Simulation summary

crystal & space group & functional & energy of formation [eV per atom] \\
\hline
orthorhombic ordered AlP$_{0.4}$Sb$_{0.6}$ & Imm2 & DFT (PBEsol) & -0.26 \\